Calculated properties

Calculations on Sr₃SnTe₄ (space group I4/mmm) (gap: HSE06, wavelength: 589, thickness: 500) with r2SCAN with spin-orbit coupling, by independent particles and with the shift to HSE06's gap yield a variation of the optical absorption onset with polarisation (SOC included) of 1.26 eV, a solar cell efficiency limit η_max at 500 nm absorber thickness including spin-orbit interaction of 32.3 % and a high-frequency dielectric constant in the independent-particle approximation with spin-orbit coupling of 9.34.